Calculated properties

At the r2SCAN level, Mn3Ge2Sb (Cmcm) shows an E_f of -0.14 eV/atom.